Formula	Space group	Case	Method	Remark	Result
HfGeO4	Pmmn	-	r²SCAN	-	density ρ 8.261 g/cm³; mean distance to the closest neighbouring atom 1.924 Å; lattice parameter a 3.265 Å; b-axis lattice constant 3.563 Å; c-axis length 10.89 Å; mean bond length between the Ge site and its 4 nearest neighbours 1.895 Å
MnCo2Al	Fm-3m	+0.75% biaxial strain in the (001) plane	GGA-PBEsol	-	density ρ 7.412 g/cm³; mean distance to the closest neighbouring atom 2.441 Å; shortest Al nearest-neighbour distance 2.441 Å; longest Al–neighbour distance in the first coordination sphere 2.441 Å; lattice strain perpendicular to the (001) planes -0.839 %
SrBa2Te3	P-3m1	-	HSE	-	density ρ 4.970 g/cm³; mean distance to the closest neighbouring atom 3.444 Å; lattice parameter a 4.895 Å; c-axis length 12.00 Å; mean bond length between the Ba site and its 6 nearest neighbours 3.499 Å
U2Cu2In	P4/mbm	-	GGA-PBEsol	not the ground state	density ρ 12.34 g/cm³; mean distance to the closest neighbouring atom 2.695 Å; lattice parameter a 8.254 Å; c-axis length 2.837 Å; mean bond length between the Cu site and its 9 nearest neighbours 2.808 Å
Cs2NaTa3O9	P-3m1	-	GGA-PBEsol	-	density ρ 8.131 g/cm³; mean distance to the closest neighbouring atom 2.187 Å; lattice parameter a 5.737 Å; c-axis length 6.991 Å; mean bond length between the Cs site and its 12 nearest neighbours 2.878 Å
GaAl2B2Sb5	R3m	-	r²SCAN	-	density ρ 5.054 g/cm³; mean distance to the closest neighbouring atom 2.453 Å; lattice parameter a 4.106 Å; c-axis length 50.92 Å; average distance from the Sb site to its first coordination shell 2.521 Å
MnAu2In	Pmmm	-	GGA-PBEsol	-	density ρ 13.50 g/cm³; mean distance to the closest neighbouring atom 2.832 Å; lattice parameter a 3.684 Å; b-axis lattice constant 4.303 Å; c-axis length 4.374 Å; mean bond length between the In site and its 12 nearest neighbours 2.920 Å
LaFeCo	Imma	-	r²SCAN	-	density ρ 8.137 g/cm³; mean distance to the closest neighbouring atom 2.723 Å; b-axis lattice constant 5.601 Å; mean bond length between the La site and its 16 nearest neighbours 3.129 Å
PtIrCu2Al2	Fmm2	-	r²SCAN	-	density ρ 10.90 g/cm³; mean distance to the closest neighbouring atom 2.450 Å; lattice parameter a 5.226 Å; b-axis lattice constant 9.148 Å; c-axis length 7.247 Å; mean bond length between the Pt site and its 13 nearest neighbours 2.854 Å
W3Co3Pt2	Pmm2	-	GGA-PBEsol	-	density ρ 16.78 g/cm³; mean distance to the closest neighbouring atom 2.453 Å; lattice parameter a 4.729 Å; b-axis lattice constant 4.905 Å; c-axis length 4.771 Å; mean bond length between the W site and its 14 nearest neighbours 2.791 Å
NpSn3	Pm-3m	+1.5% biaxial strain parallel to (001)	GGA-PBEsol	-	density ρ 10.20 g/cm³; mean distance to the closest neighbouring atom 3.229 Å; shortest Np nearest-neighbour distance 3.229 Å; longest Np–neighbour distance in the first coordination sphere 3.277 Å; lattice strain perpendicular to the (001) planes -1.511 %
CoIrF6	P-3	-	GGA-PBEsol	-	density ρ 6.458 g/cm³; mean distance to the closest neighbouring atom 1.928 Å; lattice parameter a 4.914 Å; c-axis length 13.47 Å